Simulation summary

- 1T-hafnium(IV) selenide, two-dimensional (2D) nanosheet, layer count 3: rev-vdW-DF2 E_vac − E_VBM 5.64 eV
- alpha-cristobalite germanium(IV) oxide in P4_12_12, (0 0 1) slab, 9.0 Å thin film: DFT (PBEsol) E_vac − E_VBM 8.04 eV